Simulation summary

With PBEsol, we obtain for BaMg2Pb2 (space group P4/nmm) (+0.75% biaxial strain in the (001) plane) a cell length a of 4.972 angstrom, a length of lattice vector c of 12.15 angstrom, a volumetric mass density of 6.641 g/cm^3, an average nearest-neighbor distance ⟨dNN⟩ of 3.072 angstrom, a minimum first-shell coordination distance d_min of Ba of 3.781 angstrom and a largest Ba–ligand distance in the first coordination shell of 3.937 angstrom. Experimentally, unstrained BaMg2Pb2 (CaBe2Ge2 type, P4/nmm) has a = 5, c = 12.11 Å (X-ray diffraction) and a density of 6.5 g/cm³ (measured density).

Calculations on V2RuCoSi2 (space group R-3m, no. 166) with PBEsol yield a cell length a of 3.770 angstrom, a length of lattice vector c of 20.83 angstrom, a volumetric mass density of 6.179 g/cm^3, an average nearest-neighbor distance ⟨dNN⟩ of 2.383 angstrom, a minimum first-shell coordination distance d_min of Ru of 2.436 angstrom and a largest Ru–ligand distance in the first coordination shell of 2.538 angstrom.

Calculations on Zn3S2Se (space group P3m1) (P3m1 order with 33% unlike pairs) with r²SCAN yield a cell length a of 3.869 angstrom, a length of lattice vector c of 19.07 angstrom, a volumetric mass density of 4.558 g/cm^3 and an average nearest-neighbor distance ⟨dNN⟩ of 2.352 angstrom.

Calculations on W2Mo2S5Se3 (space group P3m1, no. 156) (+1.2% biaxial strain in the (0001) plane) with r²SCAN+D3(BJ) yield a cell length a of 3.254 angstrom, a length of lattice vector c of 25.16 angstrom, a volumetric mass density of 6.888 g/cm^3, an average nearest-neighbor distance ⟨dNN⟩ of 2.444 angstrom, a minimum first-shell coordination distance d_min of S of 2.413 angstrom and a largest S–ligand distance in the first coordination shell of 2.425 angstrom.

Calculations on Ga5AlP6 (space group Cm) with PBEsol yield a cell length a of 14.28 angstrom, a b lattice parameter of 3.839 angstrom, a length of lattice vector c of 9.167 angstrom, a volumetric mass density of 3.857 g/cm^3, an average nearest-neighbor distance ⟨dNN⟩ of 2.353 angstrom and a lattice angle β of the conventional cell of 105.9 °.

Calculations on Pb2InVO6 (space group P4/mmm, no. 123) (at 4 GPa) with PBE yield a cell length a of 4.049 angstrom, a length of lattice vector c of 7.988 angstrom, a volumetric mass density of 8.575 g/cm^3, an average nearest-neighbor distance ⟨dNN⟩ of 2.109 angstrom and a mean distance between the indium site and the 6 closest atoms of 2.086 angstrom.

Calculations on Fe4CoGeC2 (space group I4/mcm, no. 140) with PBE yield a cell length a of 5.592 angstrom and a length of lattice vector c of 9.883 angstrom.

Calculations on AgCu2Sn (space group Pmm2) with PBEsol yield a cell length a of 4.416 angstrom, a b lattice parameter of 5.593 angstrom, a length of lattice vector c of 4.989 angstrom, a volumetric mass density of 9.532 g/cm^3 and an average nearest-neighbor distance ⟨dNN⟩ of 2.718 angstrom.